a-HfO2 (6.7 OH/nm²), reaction C6H12BO3* + H* → C6H13BO3 at a full inhibitor layer of pinacolborane (bound by HBpin + H* → BC6H12O2* + H2; 3.3 per nm²), 1.19 nm² cell by transition-state theory on ωB97M-V//r2SCAN+rVV10 (remark: r2SCAN+rVV10 missed its lab check on layers' densities and losses; one patch of a glass that a learned potential made) → Arrhenius parameter E_a for the forward rate constant at 250 °C 1.22 eV, decadic logarithm of the rate constant for the forward step in s⁻¹ at 250 °C 1.2, log10(k_rev/s⁻¹) at 250 °C 8.8, k_B T² d ln k_des/dT for the gaseous product at 250 °C 1.57 eV, common logarithm of k_des in s⁻¹ for the volatile product at 250 °C 3.5
reaction in water in which peracetic acid oxidizes the Si–Si bond of Si(SiH3)2(OH)–SiH3 (a molecular model of silicon), 3 further explicit waters, etchant at 1 mol/L, an alternative to the lowest path found, one-step oxidation by DLPNO-CCSD(T)/CBS//B3LYP-D4 plus ωB97M-V/SMD solvation (remark: this method missed its lab check) → Δ‡G at 25 °C (greatest increase from the reactants or any preceding local minimum) 102.0 kJ/mol
0°-aligned heterobilayer with a MoS2 bottom layer, a WS2 top layer and the stacking sequence AbA CaC, sites lettered from the bottom, anions in capitals, strained to a common lattice, in an applied vertical field D/ε0, positive upward, atoms held fixed by rev-vdW-DF2 (remark: not checked against measurements) → ΔE_tot w.r.t. AbA BcB stacking at an applied E-field of 2 V/nm -2.17 meV per unit cell
amorphous In-Ga-Zn-O (In:Ga:Zn = 3:1:2), O atom (bonded to 2 In and 1 Ga at 1.88 to 2.17 Å), defect-free, quenched sample 1 by r2SCAN with semicore states (remark: such values missed their lab check; a learned potential made the glass) → C_Q (e²qQ/h) of ¹⁷O 4.86 MHz
aqueous [Bi(C6H4O2)(H2O)3]⁺, roughly square pyramidal, singlet, ligand bound by 2 phenolic O; ligand, in any protonation state: catecholate by B3LYP-D4/C-PCM with no outer waters → O-H bond distance (most positive H) 0.973 Å, zero-point energy (ZPE) 415.0 kJ/mol, ligancy of Bi 5
Q³ α-cristobalite SiO2(101) surface (4.9 SiOH nm⁻²), band of the torsion of CH3 bonded to C (one mode per cell) at the reacting site after the step O-H* + Si(nPr)Cl3 → O-Si(nPr)Cl2* + HCl, 1.6 nm² cell by PBEsol (remark: such values missed their lab check in r2SCAN+rVV10; the product may have lower forms; less sure, as it couples to atoms that were held) → ν̃_harm 245 1/cm
cyclo[CH(CH3)CH2CH2CH2CH2] adsorbed on Sc/Si-terminated ScSi(010) (axes c < a < b) by RPBE//rev-vdW-DF2 (remark: the same calculation in rev-vdW-DF2 missed its lab check) → ΔE_ads (negative for stable adsorption) 0.15 eV, formation energy with CH4(g) and H2(g) as reference states 5.00 eV
gas-phase reaction AlMeCl2(thf) → AlMeCl2 + THF, thf: tetrahydrofuran by ωB97M-V//PBE0-D3(BJ) (remark: this method missed its lab check) → bond dissociation enthalpy, ΔH_298 133.5 kJ/mol, ΔG_rxn at 298 K and 1 bar 82 kJ/mol, ΔG_rxn at 500 K and 1 bar 47 kJ/mol, ΔG_rxn at 700 K and 1 bar 12 kJ/mol
freestanding (110)-oriented monoclinic Hf0.5Zr0.5O2 (P21/c) thin film with a thickness of 8 cation layers, Hf and Zr in alternate planes, with 1 H2O taken up on each face per 38 Å² cell by r2SCAN on r2SCAN+rVV10 geometries (remark: the same calculation in r2SCAN+rVV10 missed its lab check) → E_surf (mean of both faces, relative to the crystal and free H2O at 0 K) 0.78 J m-2, mean H2O uptake energy per molecule, relative to the adsorbate-free film (negative if downhill) -1.893 eV
amorphous oxide of Ga and Zn in the atomic ratio 1:5, O atom (bonded to 1 Ga and 2 Zn; to 4 Zn without the defect; 2.62 Å from the defect) at an O vacancy holding one H (charge +1; as H on metal; the missing O was bonded to 2 Ga and 1 Zn; nearest metals Ga at 1.7 Å, Zn at 1.8 Å, Ga at 3.0 Å, Zn at 3.5 Å and Zn at 3.5 Å) by r2SCAN (remark: not checked against measurements; a learned potential made the glass; includes a lasting rearrangement of the glass; without the cell's charged background, about 0.2 eV higher per unit of positive charge; with the core hole its sign may differ) → initial-state O 1s core-level binding energy shift relative to the O average in the defect-free film -0.31 eV, initial-state chemical shift of the O 1s XPS binding energy from the same atom's defect-free value -0.08 eV
heavily doped SiGe (F-43m) with 3.7% substitution of Si by C ([C] = 8.7×10²⁰ cm⁻³), ordered alloy, periodic array of neutral dopants, at the undoped r2SCAN lattice, no spin-orbit coupling by LAK on r2SCAN geometries (remark: not checked against measurements) → energy separation of the L valley from the lowest conduction band minimum in the undoped crystal 0.451 eV
the reaction Si2H6* → SiH3SiH2* + H* on Mo(110) precovered with 1.7 (CH3)3CN per nm², 1.75 nm² cell by harmonic transition-state theory on r2SCAN+rVV10//rev-vdW-DF2 (remark: the same calculation in rev-vdW-DF2 missed its lab check on clean surfaces' barriers; the saddle is mainly another motion than the bond's breaking) → log10 k_b (s⁻¹ per site, unit coverages) at 300 °C -16.4, log10 γ (reaction probability per gas-phase collision with the surface, no blocking by the layer, 300 °C) -1.2